{"formula": "rearranged form of hydroxylated hexagonal La2O3(0001), with OH, after adsorbing 0.8 HCl per nm²", "case": "removal of one surface atom as H2O(g), 1.20 nm² cell", "xc": "r²SCAN+rVV10", "remark": "not checked against measurements; an upper bound", "energy of removal at the most favourable site found, using surface ligands where any are needed [eV]": 1.53}
{"formula": "initially bare Ge(100), with buckled dimers (p(2×2)), after adsorbing 3.1 Cl per nm²", "case": "removal of one surface atom as GeCl2(g), 1.28 nm² cell", "xc": "r²SCAN+rVV10", "remark": "not checked against measurements; an upper bound", "energy of removal at the most favourable site found, using surface ligands where any are needed [eV]": 3.68}
{"formula": "Br-substituted, initially bare wurtzite ZnO(10-10) (6.0 O nm⁻² removed, 2 Br added per O removed)", "case": "removal of one surface atom as ZnBr2(g), 1.34 nm^2 surface supercell", "xc": "HSE06//r²SCAN+rVV10", "remark": "not checked against measurements; an upper bound", "energy of removal at the most favourable site found, using surface ligands where any are needed [eV]": 0.52}
{"formula": "initially bare Cu(100), after adsorbing 7.9 N per nm²", "case": "removal of one surface atom as Cu(g), 1.01 nm² cell", "xc": "RPBE//r²SCAN+rVV10", "remark": "not checked against measurements; an upper bound", "energy of removal at the most favourable site found, using surface ligands where any are needed [eV]": 3.24}
{"formula": "rearranged OH-terminated amorphous Al2O3 after adsorption of 1.8 HCl/nm²", "case": "removal of one surface atom as H2O(g), 1.11 nm^2 surface supercell", "xc": "r²SCAN+rVV10", "remark": "not checked against measurements; a rebuilt layer, which a real surface needn't reach; an upper bound; one patch of a glass that a learned potential made", "energy of removal at the most favourable site found, using surface ligands where any are needed [eV]": 1.10}
{"formula": "Ni(110) + 1.5 H/nm² (adsorbed on the bare surface)", "case": "removal of one surface atom as Ni(g), 0.68 nm^2 surface supercell", "xc": "rev-vdW-DF2//r²SCAN+rVV10", "remark": "not checked against measurements; an upper bound; its electronic state is in doubt", "energy of removal at the most favourable site found, using surface ligands where any are needed [eV]": 5.30}
{"formula": "Cl-adsorbed Si(100) (θ = 1.7 Cl/nm², clean starting surface: p(2×2), buckled dimers)", "case": "removal of one surface atom as SiCl(g), 1.18 nm^2 surface supercell", "xc": "RPBE//r²SCAN+rVV10", "remark": "not checked against measurements; an upper bound", "energy of removal at the most favourable site found, using surface ligands where any are needed [eV]": 5.15}
{"formula": "initially clean diamond(100)-(2×1) with symmetric dimers after adsorption of 4.0 O atoms per nm²", "case": "removal of one surface atom as CO(g), 1.01 nm^2 surface supercell", "xc": "RPBE//r²SCAN+rVV10", "remark": "not checked against measurements; a rebuilt layer, which a real surface needn't reach; an upper bound; its electronic state is in doubt; r2SCAN+rVV10's magnetism here may be an artefact", "energy of removal at the most favourable site found, using surface ligands where any are needed [eV]": 1.93}
{"formula": "Si0.5Ge0.5(100)-(2×1), with one Cl on each dimer atom, after replacing 4.9 Cl per nm² by F", "case": "removal of one surface atom as SiF4(g), 1.23 nm² cell", "xc": "rev-vdW-DF2//r²SCAN+rVV10", "remark": "not checked against measurements; a rebuilt layer, which a real surface needn't reach; an upper bound; one random arrangement of the alloy", "energy of removal at the most favourable site found, using surface ligands where any are needed [eV]": 1.36}
{"formula": "initially bare AlN(10-10), after replacing 3.2 N per nm² by 3 F each", "case": "removal of one surface atom as AlF3(g), 0.93 nm^2 surface supercell", "xc": "HSE06//r²SCAN+rVV10", "remark": "not checked against measurements; an upper bound", "energy of removal at the most favourable site found, using surface ligands where any are needed [eV]": 6.06}
{"formula": "rearranged bare (010)-oriented beta-Ga2O3 surface that has adsorbed 7.3 × 10¹⁴ HCl molecules/cm²", "case": "removal of one surface atom as GaCl3(g), 1.37 nm^2 surface supercell", "xc": "RPBE//r²SCAN+rVV10", "remark": "not checked against measurements; a rebuilt layer, which a real surface needn't reach; an upper bound", "energy of removal at the most favourable site found, using surface ligands where any are needed [eV]": 0.22}
{"formula": "initially bare amorphous InGaZnO4 surface at an adsorbed HF coverage of 12.0 nm⁻²", "case": "removal of one surface atom as H2O(g), 1.16 nm^2 surface supercell", "xc": "RPBE//r²SCAN+rVV10", "remark": "not checked against measurements; a rebuilt layer, which a real surface needn't reach; an upper bound; one patch of a glass that a learned potential made", "energy of removal at the most favourable site found, using surface ligands where any are needed [eV]": 0.47}
{"formula": "initially bare W(110), after adsorbing 10.6 O per nm²", "case": "removal of one surface atom as W(g), 0.85 nm² cell", "xc": "rev-vdW-DF2//r²SCAN+rVV10", "remark": "not checked against measurements; an upper bound", "energy of removal at the most favourable site found, using surface ligands where any are needed [eV]": 10.61}
{"formula": "Au(100) + 3.0 Br/nm² (adsorbed on the bare surface)", "case": "removal of one surface atom as Au(g), 1.34 nm^2 surface supercell", "xc": "rev-vdW-DF2//r²SCAN+rVV10", "remark": "not checked against measurements; an upper bound", "energy of removal at the most favourable site found, using surface ligands where any are needed [eV]": 3.62}
{"formula": "Ru(0001) + 15.9 N/nm² (adsorbed on the bare surface)", "case": "removal of one surface atom as Ru(g), 0.76 nm^2 surface supercell", "xc": "RPBE//r²SCAN+rVV10", "remark": "not checked against measurements; a rebuilt layer, which a real surface needn't reach; an upper bound", "energy of removal at the most favourable site found, using surface ligands where any are needed [eV]": 6.81}
{"formula": "Al(110) + 8.9 H/nm² (adsorbed on the bare surface)", "case": "removal of one surface atom as AlH3(g), 0.90 nm^2 surface supercell", "xc": "rev-vdW-DF2//r²SCAN+rVV10", "remark": "not checked against measurements; a rebuilt layer, which a real surface needn't reach; an upper bound", "energy of removal at the most favourable site found, using surface ligands where any are needed [eV]": 1.40}